First-principles data

## a 5-atom Fe cluster on monolayer 1T-PtSe2
r²SCAN+rVV10 results
remark: this method missed its lab check; reactions weren't searched for, so a lower one may exist
energy of a form that breaks surface bonds, relative to the lowest intact form: -6.59 eV

## amorphous HfO2 with 6.7 OH per nm², Si atom (bonded to 2 H and 2 N) of intact adsorbed SiH2(NMe2)2, coverage 0.84 per nm²
r²SCAN ΔSCF on r²SCAN+rVV10 geometries results
remark: not checked against measurements; one small patch, and a learned potential made the glass
core-level Si 2p3/2 binding-energy shift (relative to Si bonded to 2 H and 2 N in gaseous SiH2(NMe2)2): -0.47 eV
initial-state part of the Si 2p3/2 shift (relative to Si bonded to 2 H and 2 N in gaseous SiH2(NMe2)2): 0.54 eV
final-state (screening) part of the Si 2p3/2 shift (relative to Si bonded to 2 H and 2 N in gaseous SiH2(NMe2)2): -1.01 eV

## IrAl [Pm-3m], O at a vacancy of Ir near Ir on Al's site
DFT-r2SCAN results
remark: not checked against measurements; may not be converged with the cell's size
formation energy relative to that of interstitial O next to a vacancy of Al: -0.55 eV

## α-cristobalite SiO2(101) with 4.9 single silanols per nm², band of the bend of OH bonded to Hf and Ta (mixed with the Hf-O stretch of O bonded to Hf and Ta; the lower in wavenumber of 2 such; one mode per cell) at the reacting site after the step Ta-O-H* + HfCl4 → Ta-O-HfCl3* + HCl (earlier: TaCl5 binds at O-H and loses Cl as HCl, then H2O replaces the grafted group's Cl with OH, releasing HCl (four times)), 1.6 nm² cell
r²SCAN+rVV10 results
remark: such values missed their lab check in r2SCAN+rVV10; the product may have lower forms
harmonic wavenumber: 537 cm-1

## (001)-stacked superlattice of perovskite-structured SrTiO3 and SrZrO3, 3/1 layers, relaxed at zero stress, Pc, referred to pseudocubic axes, a ≤ b, uniform domain at 0 K, clamped
DFT-PBEsol results
remark: the same calculation in r2SCAN+rVV10 missed its lab check; the cell is polar, so this may be a frozen ferroelectric's response; omits the quantum motion that keeps real SrTiO3 non-polar
mean static permittivity: 91.7
static permittivity normal to the layers: 101
static permittivity along a: 87.2
static permittivity along b: 87.2
static permittivity along c: 101

## dangling bond on a C atom bonded to three C, near the interface of SiO2 on diamond(111), 0.7 Å into the diamond from interface 1, total charge 0, reaction: C• + H2O → C-OH + H
DFT-r2SCAN results
remark: one path at one site in one model; an end point may not be fully relaxed; not checked against measurements
forward barrier: 3.23 eV
reverse barrier: 0.65 eV
reaction energy (final less initial state): 2.58 eV

## zinc blende GaP, cadmium–oxygen defect pair (CdGa–OP), charge -2, atom: Ga with 3 P at 2.42 to 2.53 Å, 1 Cd at 2.79 Å and 1 O at 2.90 Å, 2.8 Å from the defect
r²SCAN ΔSCF results
remark: such values missed their lab check, which had only other elements; one k-point can split like atoms by about 0.3 eV
core-level Ga 2p binding-energy shift (relative to the perfect crystal): -1.49 eV
initial-state part of the Ga 2p shift (relative to the perfect crystal): -1.41 eV
final-state (screening) part of the Ga 2p shift (relative to the perfect crystal): -0.08 eV

## hexagonal La2O3, yttrium–vacancy defect pair (YLa–VO), charge +2, on the O site with 4 La at 2.37 to 2.45 Å, atom: Y with 6 O at 2.26 to 2.39 Å, part of the defect
PBEsol ΔSCF on r²SCAN geometries results
remark: such values missed their lab check, which had only other elements
core-level Y 3d binding-energy shift (relative to Y on La's site at charge 0): -0.10 eV